Task: estimate the DFT-r2SCAN result for Ag<sub>2</sub>InBS<sub>4</sub> (I-4).
Answer: bulk modulus 74 GPa

Task: estimate the DFT-r2SCAN result for Ca<sub>2</sub>Rh<sub>2</sub>Al (C2/c).
Answer: density 5.02 g/cm³, energy above competing phases 10 meV/atom, cohesive energy 4.39 eV/atom and states at Fermi level 0.39 per eV per atom

Task: estimate the DFT-r2SCAN result for the (110) facet of Sc<sub>6</sub>Fe<sub>2</sub>Al (Immm).
Answer: surface energy 1.34 J/m²

Q: What does r²SCAN+rVV10 give for the (015) facet of Mg<sub>6</sub>GaGe<sub>2</sub> (Immm)?
A: The work function is 3.80 eV.